Compound & Space group & Method & Largest local moment [μB] & μ$_{0M}$ [T] & Energy of the lowest non-ferromagnetic order relative to the ferromagnetic state [meV per magnetic atom] \\
\hline
MgMnVTe3 & Pmmn, orthorhombic & r2SCAN & 4.40 & 0.00 & -111 \\